DFT results

We ran PBEsol on the magnesium molybdenum nitride MgMoN2 (space group #194) (+4.5% [0001]/[11-20] shear strain) and found that its strain energy per atom is 10.84 meV per atom and its shear stress τ is 8.047 GPa.
We ran HSE06 on niobium diphosphide (space group #12) ((001) in-plane biaxial strain of -1%) and found that its strain energy per atom is 3.473 meV per atom and its direction-averaged in-plane stress σip (positive for tension) is -3.462 GPa.
When δ-AuSn (space group P63/mmc) (-0.5% uniaxial strain along [11-20]) is calculated with SOGGA (remark: doubtful: the k-mesh, or the interpolation on it, may be too coarse), the strain energy per atom is -0.003 meV per atom and the longitudinal stress in uniaxial tension (+) or compression (−) is -0.073 GPa.
We ran r2SCAN on the rubidium silver rhodium fluoride RbAg2RhF6 (space group #148) ((11-20) in-plane biaxial strain of +1.6%) and found that its strain energy per atom is 1.063 meV per atom and its direction-averaged in-plane stress σip (positive for tension) is 0.640 GPa.
We ran r2SCAN+D4 on the potassium copper chloride KCuCl2 (space group #122) ((001) in-plane biaxial strain of +0.75%) and found that its strain energy per atom is 0.504 meV per atom and its direction-averaged in-plane stress σip (positive for tension) is 0.455 GPa.
We ran GFN1-xTB (tight binding) on Ga2PAs (space group P3m1) (+0.5% biaxial strain in the (0001) plane) and found that its strain energy per atom is 0.517 meV per atom and its direction-averaged in-plane stress σip (positive for tension) is 0.702 GPa.
When Cd4HgS3Te2 (space group R3m) (+2.25% shear strain between [11-20] and [1-100]) is calculated with Stillinger-Weber (force field), the strain energy per atom is 1.120 meV per atom and the shear stress τ is 0.564 GPa.
We ran r2SCAN on Al3InSb2As2 (space group #8) ((010) in-plane biaxial strain of +0.8%) and found that its strain energy per atom is 1.356 meV per atom and its direction-averaged in-plane stress σip (positive for tension) is 0.985 GPa.